First-principles data

compound; case; method; remark; E_removal (easiest site found, any ligands from the surface) [eV]
H-terminated Ge(100)-(2×1), one H per dimer atom, with 2.3 HF per nm² adsorbed; removal of one surface atom as GeF2(g), surface area of 1.28 nm² per cell; r²SCAN+rVV10; "not checked against measurements; a rebuilt layer, which a real surface needn't reach; an upper bound"; 1.46